Calculated properties

Compound	System	Method	Remark	Activation energy for diffusion [eV]
one oxygen atom introduced into the amorphous Ir45Ta55 structure	in one cell, at the highest saddle of the easiest endless path, with nearby atoms Ta 1.96, Ta 2.00, Ta 2.01, Ir 2.19 Å away, without zero-point energy	PBEsol on rescaled r2SCAN geometries	not checked against measurements; the glass itself settled at a site, which makes this unsure; a most stable site has a host atom moved to another place, and a lower one may have been missed; for H in metallic glasses such barriers are mostly above the measured ones; a learned potential made the glass	2.59
one chlorine atom introduced into the amorphous Ir45Ta55 structure	in one cell, at the highest saddle of the easiest endless path, with nearby atoms Ta 2.35, Ir 2.38, Ta 2.38, Ta 2.39, Ir 2.50, Ta 2.91 Å away, without zero-point energy	RPBE on rescaled r2SCAN geometries	not checked against measurements; a most stable site has a host atom moved to another place, and a lower one may have been missed; for H in metallic glasses such barriers are mostly above the measured ones; a learned potential made the glass	1.87
one chlorine atom introduced into the amorphous TiSi structure	highest transition state along the easiest infinite diffusion path in a single cell, Ti neighbor distances 2.18/2.24/2.35 Å, no ZPVE	RPBE on rescaled r2SCAN geometries	not checked against measurements; a site's energy may be too low, if the glass itself settled; a most stable site has a host atom moved to another place, and a lower one may have been missed; one hop may have a higher saddle; for H in metallic glasses such barriers are mostly above the measured ones; a learned potential made the glass	2.68
one sulfur atom introduced into the amorphous WSi2 structure	in one cell, at the highest saddle of the easiest endless path, with nearby atoms Si 2.11, Si 2.12, Si 2.34, W 2.72 Å away, without zero-point energy	RPBE on rescaled r2SCAN geometries	not checked against measurements; a most stable site has a host atom moved to another place, and a lower one may have been missed; for H in metallic glasses such barriers are mostly above the measured ones; a learned potential made the glass	3.33
one fluorine atom introduced into the amorphous Ti47N33O20 structure	highest transition state along the easiest infinite diffusion path in a single cell, Ti neighbor distances 1.93/1.98/2.41 Å, no ZPVE	RPBE on rescaled r2SCAN geometries	not checked against measurements; a site's energy may be too low, if the glass itself settled; a most stable site has a host atom moved to another place, and a lower one may have been missed; for H in metallic glasses such barriers are mostly above the measured ones; a learned potential made the glass	2.17
one fluorine atom introduced into the amorphous Ta4N structure	one cell, maximum saddle on the easiest long-range path, surrounding Ta at 2.15, 2.17, 2.23, 2.30 Å, zero-point energy excluded	r2SCAN meta-GGA	not checked against measurements; a most stable site has a host atom moved to another place, and a lower one may have been missed; for H in metallic glasses such barriers are mostly above the measured ones; a learned potential made the glass	1.81
one carbon atom introduced into the amorphous Ti35Al15N50 structure	one supercell, saddle-point configuration of the least-barrier path connecting periodic images, distances to N 1.81 Å and to Ti 2.00, 2.02, 2.06, 2.19, 2.24 Å, classical (no ZPE)	PBEsol on rescaled r2SCAN geometries	not checked against measurements; a site's energy may be too low, if the glass itself settled; a most stable site has a host atom moved to another place, and a lower one may have been missed; an unconverged hop may be higher; for H in metallic glasses such barriers are mostly above the measured ones; a learned potential made the glass	3.43
an extra O atom in amorphous Zr41Si11N48	mean over cells, without zero-point energy	r2SCAN meta-GGA	not checked against measurements; a most stable site has a host atom moved to another place, and a lower one may have been missed; the glass itself settled at a site, which makes this unsure; leaves out a cell with no converged saddle; for H in metallic glasses such barriers are mostly above the measured ones; a learned potential made the glass	2.62
one argon atom introduced into the amorphous TiN structure	no ZPVE, mean of per-cell values	r2SCAN meta-GGA	not checked against measurements; the glass itself settled at a site, which makes this unsure; a most stable site has a host atom moved to another place, and a lower one may have been missed; leaves out a cell with no converged saddle; for H in metallic glasses such barriers are mostly above the measured ones; a learned potential made the glass	5.33
an extra O atom in amorphous W2N	in one cell, at the highest saddle of the easiest endless path, with nearby atoms W 1.96, W 2.03, W 2.05 Å away, without zero-point energy	r2SCAN meta-GGA	not checked against measurements; a cell of the glass isn't fully settled; the settled glass's own saddles weren't calculated, which makes the barrier unsure; a most stable site has a host atom moved to another place, and a lower one may have been missed; one hop may have a higher saddle; for H in metallic glasses such barriers are mostly above the measured ones; a learned potential made the glass	2.07
one boron atom introduced into the amorphous Ta4N5 structure	no ZPVE, mean of per-cell values	RPBE on rescaled r2SCAN geometries	not checked against measurements; a most stable site has a host atom moved to another place, and a lower one may have been missed; the chain of hops may not join up in DFT; for H in metallic glasses such barriers are mostly above the measured ones; a learned potential made the glass	2.78
an extra Ar atom in amorphous Ti35Si22N43	in one cell, at the highest saddle of the easiest endless path, with nearby atoms Ti 2.49, N 2.51, Ti 2.52, N 2.56, Si 2.56, Si 2.63, N 2.68, N 2.68, N 2.78, Ti 3.00 Å away, without zero-point energy	PBEsol on rescaled r2SCAN geometries	not checked against measurements; a most stable site has a host atom moved to another place, and a lower one may have been missed; for H in metallic glasses such barriers are mostly above the measured ones; a learned potential made the glass	4.05
an extra C atom in amorphous Ta50C25N25	mean over cells, without zero-point energy	r2SCAN meta-GGA	not checked against measurements; a most stable site has a host atom moved to another place, and a lower one may have been missed; one hop may have a higher saddle; exchange with the host's own atoms wasn't searched, and may be easier; for H in metallic glasses such barriers are mostly above the measured ones; a learned potential made the glass	3.34
one chlorine atom introduced into the amorphous Mo2C structure	in one cell, at the highest saddle of the easiest endless path, with nearby atoms Mo 2.22, Mo 2.29, Mo 2.29, Mo 2.48, Mo 2.62 Å away, without zero-point energy	PBEsol on rescaled r2SCAN geometries	not checked against measurements; a site's energy may be too low, if the glass itself settled; a most stable site has a host atom moved to another place, and a lower one may have been missed; an unconverged hop may be higher; for H in metallic glasses such barriers are mostly above the measured ones; a learned potential made the glass	4.41
one sulfur atom introduced into the amorphous TaN structure	no ZPVE, mean of per-cell values	r2SCAN meta-GGA	not checked against measurements; the glass itself settled at a site, which makes this unsure; the glass itself settled at a saddle, which makes this unsure; a most stable site has a host atom moved to another place, and a lower one may have been missed; one hop may have a higher saddle; leaves out a cell with no converged saddle; for H in metallic glasses such barriers are mostly above the measured ones; a learned potential made the glass	5.06
an extra C atom in amorphous W36Si14N50	in one cell, at the highest saddle of the easiest endless path, with nearby atoms N 1.29, W 2.18, W 2.28 Å away, without zero-point energy	RPBE on rescaled r2SCAN geometries	not checked against measurements; the glass itself settled at a site, which makes this unsure; the glass itself settled at a saddle, which makes this unsure; a most stable site has a host atom moved to another place, and a lower one may have been missed; for H in metallic glasses such barriers are mostly above the measured ones; a learned potential made the glass	2.81
one helium atom introduced into the amorphous Ru50Ta50 structure	no ZPVE, mean of per-cell values	PBEsol on rescaled r2SCAN geometries	not checked against measurements; a site's energy may be too low, if the glass itself settled; for H in metallic glasses such barriers are mostly above the measured ones; a learned potential made the glass	1.27
one fluorine atom introduced into the amorphous Ru70Ta30 structure	in one cell, at the highest saddle of the easiest endless path, with nearby atoms Ru 2.10, Ru 2.19, Ru 2.40, Ta 2.45, Ta 2.46, Ru 2.54 Å away, without zero-point energy	RPBE on rescaled r2SCAN geometries	not checked against measurements; a most stable site has a host atom moved to another place, and a lower one may have been missed; for H in metallic glasses such barriers are mostly above the measured ones; a learned potential made the glass	1.98
one oxygen atom introduced into the amorphous Mo2C structure	no ZPVE, mean of per-cell values	PBEsol on rescaled r2SCAN geometries	not checked against measurements; a most stable site has a host atom moved to another place, and a lower one may have been missed; for H in metallic glasses such barriers are mostly above the measured ones; a learned potential made the glass	2.47